Calculated properties

formula	symmetry	system	functional	workfunction [eV]
ZrTaSnS6	-	sheet	DFT-r2SCAN	5.65
Ti2HfCN2(1 1 0) surface	#139	6.6 Å thick layer	DFT-PBEsol	3.07